Crystal, System, Theory, Remark, Formation energy at the most stable site in charge state +1 [eV], "Formation energy E_f at the most favorable site for charge -1, with the -1 state restricted to the hydride [eV]", Minimum formation energy across sites in the -1 charge state (O–H configuration with two electrons trapped nearby) [eV]
"H_i defect in amorphous In-Sn oxide, cation ratio In:Sn = 5:1", "155-atom sample no. 5, Fermi level at the conduction band minimum, against ½H2", HSE06, a learned potential made the glass; not checked against measurements, -1.70, 1.57, 0.85